DFT results

[DFT (r2SCAN)] InGaZnO4 (amorphous, quench rate = 270 K/ps), Zn atom (bonded to 4 O; 3.71 Å from the defect) at an O vacancy (charge 0; the missing O was bonded to 2 In and 1 Zn; nearest metals Zn at 1.7 Å, In at 1.8 Å, In at 2.3 Å, Ga at 3.2 Å and Ga at 3.2 Å) (remark: not checked against measurements; a learned potential made the glass; with the core hole its sign may differ): ΔE_B(Zn 1s, initial state) with respect to the pristine-film Zn average = -0.13 eV, initial-state chemical shift of the Zn 1s XPS binding energy from the same atom's defect-free value = 0.06 eV